Simulation summary

Task: estimate the r2SCAN meta-GGA result for a dangling Si orbital (three Si back-bond partners) close to the boundary between a nitrided SiO2 dielectric and (001)-oriented Si (distance from interface 1 into the Si: 1.4 Å) (remark: one site in one model; one charge is only metastable; the same calculation in HSE06 failed its lab check).
Answer: transition level above valence band of Si (+1/0) -0.33 eV